First-principles data

| compound | case | theory | remark | mean energy of the lowest Zr d level in the conduction band (above the valence band edge) [eV] | bottom of the lowest Zr d level in the conduction band (above the valence band edge) [eV] | top of the lowest Zr d level in the conduction band (above the valence band edge) [eV] | filling of the lowest Zr d level in the conduction band [%] | share on Zr of the lowest Zr d level in the conduction band [%] |
|---|---|---|---|---|---|---|---|---|
| R3m InGaZnO4 with 25% of the Zn atoms replaced by Zr (3.1×10²¹ cm⁻³) | gallium and zinc occupying different crystal layers, neutral dopant superlattice, r2SCAN cell parameters of the undoped host, SOC excluded | DFT-r2SCAN | not checked against measurements; the valence band edge is ill-defined | 4.62 | 4.58 | 4.66 | 0.0 | 55 |
| ZnO (P63mc) at a doping level of 2.6×10²¹ cm⁻³ (6.25% substitution of Zn by Zr) | periodically repeated neutral dopants, lattice constants fixed at the undoped r2SCAN values, no SOC | LAK on r²SCAN geometries | not checked against measurements | 4.05 | 3.90 | 4.09 | 0.0 | 66 |
| monoclinic β-Ga2O3 (C2/m) with 8.33% of the Ga atoms replaced by Zr (3.2×10²¹ cm⁻³) | neutral dopant in a periodic supercell, site coordinated by 6 O, undoped r2SCAN lattice parameters, without SOC | TASK on r²SCAN geometries | not checked against measurements; dopant states pin the Fermi level, so the carrier count is an estimate | 5.95 | 5.80 | 6.04 | 9 | 69 |